Simulation summary

According to r2SCAN+rVV10, a shorted capacitor of polar (Pca21) Hf0.5Zr0.5O2 (111) between Pt(111) electrodes (6 cation planes thick, ordered alloy, fcc Pt strained to fit the film, abrupt single-domain model, polarization counted from cubic fluorite, with 1/2 H added for each outermost cation at its top interface, polarized toward the top interface) (remark: the same calculation in HSE06 missed its lab check; an electrode reconstructed) has a φ_Bn at the interface where P points from the electrode into the film of 2.39 eV, a φ_Bn at the interface where P points from the film into the electrode of 2.15 eV, a hole SBH at the interface on the tail side of the polarization vector of 2.20 eV and a depth of the valence-band maximum below the electrode Fermi level (P toward the interface) of 2.43 eV. At the DD-r2SCAN level, Ca on Al's site next to Cl on O's site in alpha-Al2O3 (R-3c) (in its lowest form at each charge) (remark: not checked against measurements) shows a lowest principal value of the force dipole tensor at defect charge q = 0 (positive when it dilates the crystal) of 25.9 eV, a second-largest principal component of the elastic dipole tensor for charge state 0 (positive if the defect expands the lattice) of 42.1 eV and a largest principal value of the elastic dipole tensor in charge state 0 (positive for lattice expansion) of 46.9 eV.